Calculated properties

We ran DFT (PBEsol) on cubic Nb3Pd in Pm-3n and found that its Poisson's ratio (Voigt–Reuss–Hill average) is 0.335, its speed of sound (longitudinal, polycrystalline) is 5.648 km s⁻¹, its polycrystalline shear wave velocity is 2.812 km s⁻¹ and its elastic Debye temperature θ_D is 366.1 K.
We ran hybrid DFT (HSE06) on cubic CoMnSnTi in F-43m and found that its Poisson's ratio (Voigt–Reuss–Hill average) is 0.229, its speed of sound (longitudinal, polycrystalline) is 6.626 km s⁻¹, its polycrystalline shear wave velocity is 3.930 km s⁻¹ and its elastic Debye temperature θ_D is 544.2 K.
We ran DFT (r2SCAN) on cubic AlNiP in F-43m and found that its Poisson's ratio (Voigt–Reuss–Hill average) is 0.339, its speed of sound (longitudinal, polycrystalline) is 6.763 km s⁻¹, its polycrystalline shear wave velocity is 3.341 km s⁻¹ and its elastic Debye temperature θ_D is 471.2 K.
We ran EAM (force field) on Cr3Si-type PtTa3 and found that its Poisson's ratio (Voigt–Reuss–Hill average) is 0.368, its speed of sound (longitudinal, polycrystalline) is 3.808 km s⁻¹, its polycrystalline shear wave velocity is 1.739 km s⁻¹ and its elastic Debye temperature θ_D is 222.2 K.
When Nb2Ru6B in Fm-3m is calculated with hybrid DFT (HSE06), the Poisson's ratio (Voigt–Reuss–Hill average) is 0.267, the speed of sound (longitudinal, polycrystalline) is 6.978 km s⁻¹, the polycrystalline shear wave velocity is 3.934 km s⁻¹ and the elastic Debye temperature θ_D is 547.7 K.
We ran DFT (PBEsol) on Cs2TeI6 in Fm-3m and found that its Poisson's ratio (Voigt–Reuss–Hill average) is 0.282, its speed of sound (longitudinal, polycrystalline) is 2.006 km s⁻¹, its polycrystalline shear wave velocity is 1.106 km s⁻¹ and its elastic Debye temperature θ_D is 104.4 K.
We ran hybrid DFT (HSE06) on cubic K2O6TaZr in Fm-3m and found that its Poisson's ratio (Voigt–Reuss–Hill average) is 0.259, its speed of sound (longitudinal, polycrystalline) is 7.466 km s⁻¹, its polycrystalline shear wave velocity is 4.256 km s⁻¹ and its elastic Debye temperature θ_D is 590.1 K.
When tetragonal BaCaSr2Zn in P4/mmm is calculated with DFT (PBEsol), the Poisson's ratio (Voigt–Reuss–Hill average) is 0.292, the speed of sound (longitudinal, polycrystalline) is 2.987 km s⁻¹, the polycrystalline shear wave velocity is 1.619 km s⁻¹ and the elastic Debye temperature θ_D is 151.1 K.